Simulation summary

Formula; Symmetry; System; Functional; Remark; Result
polar orthorhombic (Pca21) HfO2 with Sc on 3.12% of the cation sites and F on 1.56% of the anion sites; -; stress-free, one quasi-random Hf31ScO63F cell, single domain, axis 1 the long one and 3 along the polarization as counted from fluorite; PBEsol; not checked against measurements; "elastic constant C44 90 GPa; elastic constant C55 91 GPa; elastic constant C66 131 GPa"
low-density amorphous InGaZnO4 (5.24 g/cm³); -; "Ga atom (bonded to 4 O; 3.48 Å from the defect) at interstitial H (charge +1; as a hydroxyl; nearest metals Ga at 2.4 Å, Ga at 2.5 Å, Ga at 2.5 Å, Ga at 2.6 Å and Zn at 2.8 Å)"; r²SCAN; "not checked against measurements; a learned potential made the glass; without the cell's charged background, about 0.2 eV higher per unit of positive charge; with the core hole its sign may differ"; "initial-state gallium 1s core-electron binding energy minus its mean value in the film without defects 0.10 eV; initial-state Ga 1s core-level binding energy shift relative to the same atom in the defect-free structure 0.09 eV"
dissociative electron attachment to gas-phase Si5H12 producing Si(SiH3)3⁻ and SiH3; -; -; CCSD(T)//ωB97X-D3(BJ); not checked against measurements; reaction threshold energy from thermochemistry at 0 K 0.67 eV
clean ruthenium (0001) surface; -; trichloro(propyl)silane adsorbed, 1.01 nm² cell, gas at 10 Pa; transition-state theory on r2SCAN+rVV10; -; log₁₀ of the equilibrium fractional surface coverage of the undissociated molecule at 250 °C, reactions excluded -3.4
surface obtained by adding 4.8 Br atoms per nm² to bare Mo(110); -; recoil ejection of Br from the surface, kick along the outward normal to the Br atom, which has 3 Br-Mo bonds to the surface and is outermost, 0.84 nm² cell at 0 K; r²SCAN; this method missed its lab check on differences between elements' cohesive energies; E_removal (neutral Br to infinite separation, unrelaxed) 4.09 eV
zinc-blende AlAs; F-43m; interstitial C; r²SCAN; -; "net atomic charge of C from Bader analysis, defect charge state +1 -1.71 e; net atomic charge of C from Bader analysis, defect charge state 0 -1.75 e; net atomic charge of C from Bader analysis, defect charge state -1 -2.35 e; net atomic charge of C from Bader analysis, defect charge state -2 -2.41 e"
amorphous SiO2 with 4.1 OH per nm²; -; "reaction O-[C4H12NSi]* + MoOCl4 → O-MoCl4(O[C4H12NSi])* at a full inhibitor layer of bis(dimethylamino)dimethylsilane (bound by SiMe2(NMe2)2 + H* → SiC4H12N* + C2H7N; 2.1 per nm²), less one molecule per cell,, 1.45 nm² cell, gas at 10 Pa"; transition-state theory on r2SCAN+rVV10; "not checked against measurements; one patch of a glass that a learned potential made; the adsorbed precursor is ionized, so this holds only at about one per cell; the product can fall back, so it assumes a further step that takes 1 s; the reference layer relaxed to a lower form; the slab has a lower form; with estimated vibrations"; "log10 of net reaction events per site per second at 250 °C, disregarding competing reactions -15.0; log10 of net reaction events per site per second at 400 °C, disregarding competing reactions -13.8; log10 of net reaction events per site per second at 550 °C, disregarding competing reactions -13.7"
amorphous 4:2:3 indium-gallium-zinc oxide; -; "O atom (bonded to 2 In and 1 Zn; 3.22 Å from the defect) at interstitial H (charge -1; as H on metal; nearest metals In at 1.9 Å, In at 1.9 Å, Ga at 2.8 Å, Ga at 2.9 Å and In at 3.2 Å)"; LAK on r2SCAN geometries; "such values missed their lab check; a learned potential made the glass; usually not the lowest form at this charge"; NQCC C_Q for ¹⁷O 3.27 MHz
gas-phase silylation MoCp(CO)2(NO) + SiH4 → Mo(SiH3)(CO)2(NO) + CpH; -; -; ωB97X-D3(BJ); -; "R_Mo–C (reacting bond in reactant 1) 2.34 angstrom; Mayer's bond order for the reacting molybdenum-carbon bond in the first-listed reactant 1.78; Hirshfeld charge q_Mo in reactant 1 0.36 e; separation between the H and Si atoms of the second reactant's reacting bond 1.48 angstrom; MBO of the reacting H–Si bond in reactant 2 0.96"
beta-Si3N4; P63/m; C on N's site next to C on Si's site, charge +2, spin 1/2, on the N site with 3 Si at a mean 1.73 Å, about Cs symmetry, nucleus: N with 1 C at 1.44 Å and 2 Si at 1.74 Å, 1.44 Å from the atom with the most spin; HSE06; -; "¹⁴N isotropic hyperfine coupling constant -6.23 MHz; axial part b of the ¹⁴N hyperfine interaction (A∥ = a_iso + 2b) 2.18 MHz; ¹⁴N quadrupole coupling constant e²qQ/h -3.96 MHz; EFG asymmetry parameter η 0.71; atomic spin population (Voronoi partitioning) 0.036 electrons; s-projected spin magnetization within the atom's PAW sphere -0.002 electrons"
amorphous 3:2:1 indium-gallium-zinc oxide; -; "O atom (bonded to 3 In; 3.48 Å from the defect) at interstitial H (charge -1; as a hydroxyl; nearest metals Zn at 2.3 Å, In at 2.5 Å, Ga at 2.6 Å, In at 2.8 Å and In at 3.4 Å)"; r²SCAN; "not checked against measurements; a learned potential made the glass; it may ionize in a larger cell; metals trap two of the electrons, and in HSE06 such forms are almost never as stable as charge +1; without the cell's charged background, about 0.2 eV higher per unit of positive charge; with the core hole its sign may differ"; "initial-state oxygen 1s core-electron binding energy minus its mean value in the film without defects -0.48 eV; initial-state O 1s core-level binding energy shift relative to the same atom in the defect-free structure 0.12 eV"
beta-Ga2O3; C2/m, no. 12; W dopant on a Ga site (W_Ga), charge +3, on the Ga site with 6 O at 1.94 to 2.07 Å, atom: O with 1 W at 1.94 Å and 3 Ga at 1.95 to 2.26 Å, 1.9 Å from the defect; PBEsol ΔSCF on r2SCAN geometries; such values missed their lab check; "O 1s binding energy shift with respect to the corresponding site in the pristine bulk 1.44 eV; O 1s binding energy minus its site-averaged value in the defect-free lattice 1.55 eV"
elementary step CCN* → C2* + N* at the Al/Co-terminated (110) surface of CoAl; -; -; harmonic transition-state theory on optB88-vdW//rev-vdW-DF2; the same calculation in rev-vdW-DF2 missed its lab check on barriers; "log10 k_f(200 °C) in s⁻¹ -3.5; log10 k_f(300 °C) in s⁻¹ -0.9; log10 k_f(400 °C) in s⁻¹ 1.0"
gas-phase reaction Al(Me-amd)Cl2 → AlCl2 + Me-amd; -; Me-amd: N,N'-dimethylacetamidinate; ωB97M-V//PBE0-D3(BJ); not checked against measurements; ΔH_rxn at 298 K 521.1 kJ/mol
SiH2OC(CF3)(CHC(CF3)(O)) adsorbate on Ir(211); -; -; RPBE//rev-vdW-DF2; "the same calculation in rev-vdW-DF2 missed its lab check; a pose with a barely broken bond is lower; some starts fell apart, so it may be short-lived"; formation energy w.r.t. H2O(g), CH4(g), SiH4(g), HF(g) and H2(g) 9.66 eV
fluorinated α-Al2O3(0001), with 15.3 F per nm²; -; reaction Al* + 3 F* + 3 SiH4(g) → Al vacancy + AlH3(g) + 3 SiH3F(g) at a top Al atom (originally bonded to 3 O and 3 F), 1.37 nm² cell; RPBE//r2SCAN+rVV10; r2SCAN+rVV10 missed its lab check on which materials etch; total reaction energy per atom removed 4.33 eV
amorphous 1:1:4 indium-gallium-zinc oxide; -; "O atom (bonded to 3 In; to 3 In and 1 Zn without the defect; 2.49 Å from the defect) at interstitial H (charge -1; as H on metal; nearest metals Zn at 1.6 Å, Zn at 1.8 Å, In at 2.9 Å, Zn at 3.0 Å and In at 3.3 Å)"; r²SCAN; "not checked against measurements; a learned potential made the glass; usually not the lowest form at this charge; without the cell's charged background, about 0.2 eV higher per unit of positive charge; with the core hole its sign may differ"; "initial-state oxygen 1s core-electron binding energy minus its mean value in the film without defects -0.39 eV; initial-state O 1s core-level binding energy shift relative to the same atom in the defect-free structure -0.59 eV"
polar orthorhombic HfO2; Pca21, no. 29; H–O defect pair (H_i–O_i), charge 0, spin 1/2, about C1 symmetry, nucleus: H with 1 O at 0.99 Å and 1 Hf at 2.26 Å, part of the defect, 3.2 Å from the atom with the most spin; DD-PBE0 on HSE06 geometries; "this charge is never the stable one; the electron may be partly the host's own"; "isotropic component of the ¹H hyperfine tensor 4.23 MHz; ¹H dipolar hyperfine coupling T (A∥ = a_iso + 2T) 2.23 MHz; atomic spin population (Voronoi partitioning) 0.003 electrons"
rutile O2Sn; -; Nb dopant on a Sn site (Nb_Sn), charge +1, no free-carrier scattering, 1e20 defects/cm³; PBEsol (partly with r2SCAN force constants) + T-matrix and Boltzmann transport; "the same calculation in r2SCAN missed its lab check on dopants that give free carriers; the defect's scattering is probably a little low; the change in the bonds probably reaches beyond the atoms calculated"; "avg. phonon-defect scattering rate (ΔIFC only, f = 1.5 THz) 0.58 ns⁻¹; avg. phonon-defect scattering rate (ΔIFC only, f = 2 THz) 27 ns⁻¹; avg. phonon-defect scattering rate (ΔIFC only, f = 3 THz) 36 ns⁻¹; avg. phonon-defect scattering rate (ΔIFC only, f = 4 THz) 27 ns⁻¹; avg. phonon-defect scattering rate (ΔIFC only, f = 6 THz) 29 ns⁻¹; avg. phonon-defect scattering rate (ΔIFC only, f = 8 THz) 79 ns⁻¹"
cyclo-CH2CH2CH2CH2CH2CH2CHCH_ads at the Al/Ir-terminated IrAl(110) surface; -; -; detailed balance with unit sticking on rev-vdW-DF2; this method missed its lab check on binding energies; "log10(k_des/s⁻¹) at 200 °C 1.8; log10(k_des/s⁻¹) at 300 °C 4.7; log10(k_des/s⁻¹) at 400 °C 6.6"
Ag substituting for one Ni atom at a depth of 4.2 Å in Al/Ni-terminated NiAl(110); -; -; rev-vdW-DF2; -; "Δz of Ag from the topmost clean-surface atoms (positive outward) -4.11 angstrom; off-centre displacement of the silver atom 0.05 angstrom; Ag–Al nearest-neighbour distance 2.58 angstrom; Ag–Ni nearest-neighbour distance 2.85 angstrom; q_Bader(Ag) -1.51 e; maximum host-atom displacement 0.17 angstrom"
elementary step cyclo[C(CH2CH3)(O)CHCCHCH]* + O* -> cyclo[C(CH2CH3)(O)CCCHCH]* + OH* on the Rh(211) surface; -; -; rev-vdW-DF2; not checked against measurements; ΔE_r (each adsorbed species calculated separately) -0.31 eV
otherwise clean Ge(001)-2×1, strained by −3.0% in its plane; -; "reaction SiH2* → SiH* + H* (decomposition of an adsorbed fragment; the group's H moves to a surface Ge atom that is two bonds from its site) bridging the two atoms of one dimer (Ge and Ge), 2.41 nm² cell"; rev-vdW-DF2//r2SCAN+rVV10; "not checked against measurements; the surface rearranged as it relaxed"; reaction energy 0.47 eV
the aqueous half-reaction [Cu(OH)3(H2O)] + H2O + e⁻ ⇌ [Cu(OH)3(H2O)2]⁻; -; -; r2SCAN-D4/SMD//B3LYP-D4 with 12 explicit outer waters; the method's mean absolute error on like measurements is 0.30 V; E° vs SHE 1.07 V
amorphous 4:1:1 indium-gallium-zinc oxide; -; "O atom (bonded to 3 In and 1 Zn; 3.40 Å from the defect) at an O vacancy holding one H (charge -1; as H on metal; the missing O was bonded to 2 In and 1 Ga; nearest metals In at 1.7 Å, In at 1.8 Å, In at 2.1 Å, In at 3.0 Å and In at 3.6 Å)"; LAK on r2SCAN geometries; "such values missed their lab check; a learned potential made the glass; it may ionize in a larger cell; metals trap two of the electrons, and in HSE06 such forms are almost never as stable as charge +1"; NQCC C_Q for ¹⁷O 1.10 MHz
I adsorbed on clean Cu(111), coverage 1.5 nm⁻²; -; 0.66 nm² cell; rev-vdW-DF2//r2SCAN+rVV10; r2SCAN+rVV10 missed its lab check on level shifts; "work function 4.86 eV; ΔΦ relative to the unmodified surface -0.20 eV"
the gas-phase reaction Hf(SiH3)Cl3 → Hf(SiH3)Cl2 + Cl; -; -; ωB97M(2)//PBE0-D3(BJ); not checked against measurements; bond strength as the dissociation enthalpy at T = 298 K 526.9 kJ/mol
CF2 adsorbed on the clean W(110) surface; -; coverage 0.88 per nm², reacted: split into CF (on W) and F (on W), 1 C-F bond opened; vdW-DF2; "the same calculation in r2SCAN+rVV10 missed its lab check; other products may be lower"; energy of reactive adsorption from the gas phase, negative for exothermic adsorption -4.52 eV
Σ59 (7-13) symmetric [11-2] tilt boundary in fcc aluminum; -; -; r²SCAN; -; largest interstitial void radius, measured to the nearest nucleus 2.41 angstrom
reaction cyclo[CH(Si)CHCHCHCH]* → (Cp)* + Si* on Si-terminated CoSi2(111); -; -; RPBE//rev-vdW-DF2; -; E_a from the adsorbed reactant 0.93 eV
Σ13 (31-40)[0001] symmetric tilt grain boundary in hcp Zr; -; -; r2SCAN + Landauer transport; "this method missed its lab check; may depend on the cell's size"; "resistance–area product (RA) 2.72 fΩ m²; 1 − T̄ (T̄ = mean electron transmission probability) 56.7 %; Landauer conductance per unit cross-sectional area 0.2086 ×10¹⁵ S/m²"
otherwise H-terminated Si0.75Ge0.25(001)-(2×1), coherently strained to Si (−1.0% strain); -; "reaction SiH2Cl2(g) → SiH2Cl* + Cl* (dissociative adsorption; SiH2Cl goes to the Ge atom and Cl to the Si atom) at the two atoms of one dimer (bare Si and bare Ge), 2.36 nm² cell"; transition-state theory on RPBE//r2SCAN+rVV10; "r2SCAN+rVV10 missed its lab check on barriers; a barrierless path may exist; one random arrangement of the alloy"; "base-10 logarithm of the per-site rate (s⁻¹, per free site) of barrier crossing from the gas at 1 Torr and 400 °C -2.2; base-10 logarithm of the per-site rate (s⁻¹, per free site) of barrier crossing from the gas at 1 Torr and 600 °C -1.4; base-10 logarithm of the per-site rate (s⁻¹, per free site) of barrier crossing from the gas at 1 Torr and 800 °C -0.8; base-10 logarithm of the per-site rate (s⁻¹, per free site) of barrier crossing from the gas at 1 Torr and 1000 °C -0.4"